Calculated properties

## W3AlC2 (P63/mmc)
PET-MAD-S 1.6 (machine-learned potential) results
shear modulus (Hill average): 121.7 GPa
Young's modulus (Hill average): 313.0 GPa
elastic constant C11: 369.5 GPa
elastic constant C12: 140.0 GPa
elastic constant C13: 189.0 GPa
elastic constant C33: 446.9 GPa

## InLiO (P4/mmm)
MACE-MPA-0 (machine-learned potential) results
shear modulus (Hill average): 31.23 GPa
Young's modulus (Hill average): 81.81 GPa
highest zone-centre vibration of the computed cell: 362.2 cm⁻¹
Poisson's ratio (Hill average): 0.310
longitudinal speed of sound in a polycrystal: 4.494 km/s
transverse speed of sound in a polycrystal: 2.359 km/s

## Cs3CuF5 (P4/mbm)
MACE-MPA-0 (machine-learned potential) results
shear modulus (Hill average): 5.46 GPa
Young's modulus (Hill average): 15.05 GPa
elastic constant C11: 33.78 GPa
elastic constant C12: 15.27 GPa
elastic constant C13: 13.69 GPa
elastic constant C33: 31.70 GPa

## BiSb (R3m)
PBEsol results
shear modulus (Hill average): 23.05 GPa
Young's modulus (Hill average): 58.74 GPa
elastic constant C11: 91.63 GPa
elastic constant C12: 28.62 GPa
elastic constant C13: 28.62 GPa
elastic constant C33: 51.02 GPa